1. HZO (Pc, #7), fluorine incorporated on the oxygen sublattice paired with lanthanum incorporated on the zirconium sublattice, polar orthorhombic phase, Hf and Zr in alternate (001) planes, charge -1, spin 1/2, on the O site with 1 Hf and 2 Zr at a mean 2.11 Å, about C1 symmetry, nucleus: Zr with 7 O at 2.07 to 2.22 Å, 3.3 Å from the atom with the most spin: r2SCAN on HSE06 geometries (remark: not checked against measurements; this charge is never the stable one; the sign means little, as η is near 1) quadrupole interaction constant eQV_zz/h for zirconium-91 -11.2 MHz
2. monoclinic zirconia (P21/c, #14), chlorine incorporated on the oxygen sublattice paired with silicon incorporated on the zirconium sublattice, charge 0, spin 1/2, on the O site with 3 Zr at a mean 2.09 Å, about C1 symmetry, nucleus: Zr with 7 O at 2.07 to 2.27 Å, 3.18 Å from the atom with the most spin: HSE06 (remark: not checked against measurements; this charge is never the stable one) quadrupole interaction constant eQV_zz/h for zirconium-91 -14.0 MHz, electric field gradient asymmetry parameter 0.57